DFT results

Si(100)-(2×1), with one H on each dimer atom, band of the Si-H stretch of SiH bonded to three Si (4 modes per cell) at the reacting site before the step Si-H* + SiCl4 → Si-SiCl3* + HCl, 1.2 nm² cell; r2SCAN+rVV10; harmonic band position averaged over modes with intensities as weights 2158 1/cm; anharmonic vibrational frequency in the Morse approximation 2077 1/cm; harmonic wavenumber after deuteration (H → D) 1552 1/cm